At the DFT-r2SCAN level, a (100) surface slab of AuAl (thickness: approx. 13 Å) shows a density of states N(E) averaged over approximately E_F ± 0.2 eV of 0.251 states/eV per atom.
According to DFT-r2SCAN, Nb2MoSi6 (space group C222, #21) has a density of states N(E) averaged over approximately E_F ± 0.2 eV of 0.293 states/eV per atom.
According to RPBE, the orthorhombic platinum silicide (010) surface (9.0-Å-thick slab) (remark: doubtful) has a density of states N(E) averaged over approximately E_F ± 0.2 eV of 0.362 states/eV per atom.
According to DFT-PBEsol, the FeCoNi2 (110) surface (space group Pmmm, #47) (6.0-Å-thick slab) has a density of states N(E) averaged over approximately E_F ± 0.2 eV of 0.931 states/eV per atom, a spin polarization near E_F of -69.36 % and a highest spin moment of any atom of 2.805 μB.
According to optB88-vdW, a (001) surface slab of W2Mo5 (~10 Å thick ({411} of the parent cubic lattice), outermost Mo replaced by Ta) has a density of states N(E) averaged over approximately E_F ± 0.2 eV of 0.893 states/eV per atom.
According to DFT (LDA), the (110) surface of TiZrCN (space group P4/mmm) (9.0 Å film) has a density of states N(E) averaged over approximately E_F ± 0.2 eV of 0.275 states/eV per atom.
At the DFT-PBEsol level, the α-zirconium monosilicide (010) surface (3.8-Å-thick slab) shows a density of states N(E) averaged over approximately E_F ± 0.2 eV of 0.619 states/eV per atom.
According to DFT (LDA), a (001) surface slab of manganese monoboride (thickness ~8 Å, Co replacing the outermost Mn atoms) has a density of states N(E) averaged over approximately E_F ± 0.2 eV of 0.803 states/eV per atom, a spin polarization near E_F of 12.37 % and a highest spin moment of any atom of 1.563 μB.
According to DFT-PBEsol, the NiPdSi (110) surface (space group F-43m, #216) (9.8-Å-thick slab) has a density of states N(E) averaged over approximately E_F ± 0.2 eV of 0.488 states/eV per atom.
At the DFT-PBEsol level, face-centered cubic titanium shows a density of states N(E) averaged over approximately E_F ± 0.2 eV of 1.647 states/eV per atom and an average Fermi velocity of 3.559 10⁵ m/s.
At the MS2 level, the (110) surface of IrRh (space group Pmmm) (8.9 Å film) shows a density of states N(E) averaged over approximately E_F ± 0.2 eV of 1.319 states/eV per atom.
According to DFT-r2SCAN, the CoAg (11-20) surface (space group P-6m2, #187) (6.7-Å-thick slab) has a density of states N(E) averaged over approximately E_F ± 0.2 eV of 0.553 states/eV per atom, a spin polarization near E_F of -35.25 % and a highest spin moment of any atom of 2.006 μB.
At the DFT-PBEsol level, the VWGe2Si2 (110) surface (space group P4/mmm, #123) (6.8-Å-thick slab) shows a density of states N(E) averaged over approximately E_F ± 0.2 eV of 0.931 states/eV per atom.
According to DFT-PBE, the MnP-type tungsten phosphide (001) surface (space group Pnma, #62) (6.3-Å-thick slab) has a density of states N(E) averaged over approximately E_F ± 0.2 eV of 0.831 states/eV per atom.
According to DFT-PBEsol, the TaWN2 (11-20) surface (space group P3m1, #156) (9.1-Å-thick slab) (remark: doubtful: the cells may differ in a second way, such as a distortion that only some of them made, so their differences needn't come from the stated change) has a density of states N(E) averaged over approximately E_F ± 0.2 eV of 0.418 states/eV per atom.
According to DFT-PBE, the (11-20) surface of PdNi (space group R-3m) (8.0 Å film) has a density of states N(E) averaged over approximately E_F ± 0.2 eV of 1.596 states/eV per atom, a spin polarization near E_F of -80.63 % and a highest spin moment of any atom of 0.937 μB.
At the WC level, the NbVN2 (11-20) surface (space group P3m1, #156) (7.7-Å-thick slab) shows a density of states N(E) averaged over approximately E_F ± 0.2 eV of 0.583 states/eV per atom.
At the DFT-r2SCAN level, the Zr2TiN3 (110) surface (space group I4/mmm, #139) (6.8-Å-thick slab) shows a density of states N(E) averaged over approximately E_F ± 0.2 eV of 0.381 states/eV per atom.
According to DFT (LDA), the RhCo (10-10) surface (space group R-3m, #166) (3.8-Å-thick slab) has a density of states N(E) averaged over approximately E_F ± 0.2 eV of 1.687 states/eV per atom, a spin polarization near E_F of -24.54 % and a highest spin moment of any atom of 1.880 μB.
According to DFT-r2SCAN, Hf3CN2 (space group Immm, #71) has a density of states N(E) averaged over approximately E_F ± 0.2 eV of 0.244 states/eV per atom.
According to DFT-PBE, the Mn4Cu (10-11) surface (space group R-3m, #166) (4.2-Å-thick slab) (remark: doubtful) has a density of states N(E) averaged over approximately E_F ± 0.2 eV of 1.362 states/eV per atom.
According to BLYP, Sn2SiGe3 (space group P3m1, #156) has a density of states N(E) averaged over approximately E_F ± 0.2 eV of 0.037 states/eV per atom.
According to optB88-vdW, a two-dimensional crystal of LaYC2I2 (space group Cm, #8) (2 layers thick) has a density of states N(E) averaged over approximately E_F ± 0.2 eV of 0.271 states/eV per atom.
According to DFT-PBE, the (001) surface of vanadium dioxide(R) (5.6-Å-thick slab) has a density of states N(E) averaged over approximately E_F ± 0.2 eV of 0.473 states/eV per atom, a spin polarization near E_F of 97.18 % and a highest spin moment of any atom of 1.103 μB.